Simulation summary

With r2SCAN+rVV10, we obtain for VSbP [P2/m] a calculated band gap of 0.00 eV.
With r2SCAN+U, we obtain for Fe₂V₂O₇ [Fdd2] a calculated band gap of 1.25 eV.
Calculations on BiReO₄ [Cmcm] with HSE06 yield a calculated band gap of 0.00 eV.
Calculations on NiSi₂Se₅F [P-1] with r2SCAN+rVV10 yield a calculated band gap of 0.00 eV.
With r2SCAN+D4, we obtain for Ge₂Sb₂Po₅ [P-3m1] a calculated band gap of 0.00 eV.
With r2SCAN, we obtain for Zr3Nb2Sn2Si [I4/m] a calculated band gap of 0.00 eV.
With r2SCAN+rVV10, we obtain for SrBC₂ [P2₁/c] a calculated band gap of 0.85 eV.
With HSE06, we obtain for Si₂OI₆ [R-3] a calculated band gap of 3.90 eV.
Calculations on InAlSb₂ [P-4m2] with DD-r2SCANH with spin-orbit coupling yield a calculated band gap of 1.14 eV.
Calculations on FeGeS₂ [Pmn2₁] with r2SCAN+rVV10 yield a calculated band gap of 0.49 eV.
With HSE06, we obtain for NaGaH4 [Cmcm] a calculated band gap of 5.93 eV.
Calculations on Mg₁₀MnBi₆Te₂ [P3m1] with HSE06 yield a calculated band gap of 0.76 eV.
With HSE06, we obtain for Mn3MoN4 [Pmn21] a calculated band gap of 2.27 eV.
With HSE06+D3, we obtain for Sr₄SnTe₄Se [R3m] a calculated band gap of 1.86 eV.
Calculations on BeAl2SiN4 [Pmn21] with GW (G0W0 from r2SCAN) yield a calculated band gap of 7.26 eV.
Calculations on Mg₂PdF₆ [P-31m] with HSE06 yield a calculated band gap of 4.50 eV.